| crystal | space group | functional | result |
|---|---|---|---|
| C11H14N4O5 | P-1 | r2SCAN + spin-orbit coupling | electronic band gap at the r2SCAN+SOC level 3.47 eV |
| CLiMnO7S | P21 | HSE06 | calculated minimum direct band gap 3.43 eV |
| CaGe2Ni3 | P63/mmc | r2SCAN | 450 nm reflectance 40 %; 550 nm reflectance 50 %; 633 nm reflectance 56 %; 650 nm reflectance 57 % |
| PbB5O7F3 | Cmc21 | r2SCAN shifted to the HSE06 gap + spin-orbit coupling | index of refraction along a at a wavelength of 589 nm 1.68; index of refraction along b at a wavelength of 589 nm 1.59; RI at 589 nm (along c) 1.67 |